CuAu(101) on SrHfO3(001) (orthorhombic perovskite structure) / r2SCAN+rVV10 / vertical distance across the interface: 1.98 Å
nickel(111) bonded to tantalum disilicide (0001) (C40 structure) / r2SCAN+rVV10 / vertical distance across the interface: 1.93 Å